{"formula": "PaNiRbSe₃", "sg": "Cmcm", "xc": "r2SCAN+rVV10", "hole effective mass along a [mₑ]": 1.1, "hole effective mass along c [mₑ]": 9.8}
{"formula": "SmTmS3", "sg": "Pnma", "xc": "r²SCAN", "hole effective mass along a [mₑ]": 0.73, "m_h* along b [mₑ]": 0.99, "hole effective mass along c [mₑ]": 1.2}
{"formula": "Li2TiF6", "sg": "P42/mnm", "xc": "r²SCAN", "effective hole mass parallel to the ab plane [mₑ]": 3.8, "hole effective mass along c [mₑ]": 5.1}
{"formula": "krauskopfite (BaSi₂O₄(OH)₂·2H₂O)", "xc": "r²SCAN", "hole effective mass at 21 degrees from the crystallographic a direction [mₑ]": 8.4, "m_h* along b [mₑ]": 13, "m_h* at 20° from [101] [mₑ]": 15}
{"formula": "TaURb₂S₆", "sg": "R3̄m", "xc": "r2SCAN+rVV10", "effective hole mass parallel to the ab plane [mₑ]": 0.99, "hole effective mass along c [mₑ]": 1.0}
{"formula": "PuRb₂Br₂Cl₄", "sg": "C2/m", "xc": "r2SCAN+rVV10", "hole effective mass at 20° from the normal to the ab plane [mₑ]": 1.7, "m_h* along b [mₑ]": 6.8}
{"formula": "stillwellite-type CaBPO₅", "xc": "r²SCAN", "effective hole mass parallel to the ab plane [mₑ]": 12, "hole effective mass along c [mₑ]": 0.55}
{"formula": "C₁₄H₂₈N₁₂O₁₀", "sg": "P1̄", "xc": "r2SCAN+rVV10", "hole effective mass at 17° from the normal to the ab plane [mₑ]": 4.0, "hole effective mass at 17 degrees from the crystallographic a direction [mₑ]": 11}